Calculated properties

Within HSE06+D3(BJ), the H-decorated O dangling bond at an Hf–O–Hf site near the interface of monolayer WSe₂ capped with amorphous HfO₂ (within non-crystalline HfO₂, 1.0 Å from interface no. 2) (remark: one site in one model; a lower structure may be missing; not checked against measurements) is found to have a binding energy (positive if bound) relative to interstitial H 5.3 Å into the amorphous HfO2 (Fermi level at the VBM of monolayer WSe2) of 1.02 eV, a binding energy (positive if bound) relative to interstitial H 5.3 Å into the amorphous HfO2 (Fermi level at mid-gap of monolayer WSe2) of 1.02 eV and a binding energy (positive if bound) relative to interstitial H 5.3 Å into the amorphous HfO2 (Fermi level at the CBM of monolayer WSe2) of 0.59 eV.